In3PAs2 (P63mc) by r2SCAN meta-GGA => atomic volume 27.6 Å³ per atom
Mn5Fe3N2 (I4/mmm) by PBEsol+DMFT => maximum PM-phase persistent d-shell moment 3.128 Bohr magnetons, largest instantaneous d-shell moment m_inst 3.396 Bohr magnetons
MgIr3 (Imm2), -0.75% biaxial strain in the (001) plane by DFT (PBEsol) => atomic volume 14.1 Å³ per atom
Rh2MgIn (P4/mmm) by r2SCAN meta-GGA => mass per unit volume 9.180 g/cm3, nearest-neighbor distance averaged over all atoms 2.720 Å, unit-cell edge length a 3.161 Å, unit cell dimension c 6.243 Å, mean bond length between the Mg site and its 8 nearest neighbours 2.714 Å